DFT results

Within r²SCAN, the 13 O atoms (those within 4 Å of the defect) at an O vacancy holding one H (charge -1; as H on metal; the missing O was bonded to 2 Ga and 1 Zn; nearest metals Ga at 1.4 Å, Ga at 1.4 Å, Zn at 1.9 Å, Ga at 3.8 Å and In at 3.8 Å) in low-density amorphous InGaZnO<sub>4</sub> (5.24 g/cm³) (remark: not checked against measurements; a learned potential made the glass; metals trap two of the electrons, and in HSE06 such forms are almost never as stable as charge +1; without the cell's charged background, about 0.2 eV higher per unit of positive charge) is found to have an initial-state contribution to the mean oxygen 1s binding-energy shift from the same atoms in the absence of the defect of -0.12 eV.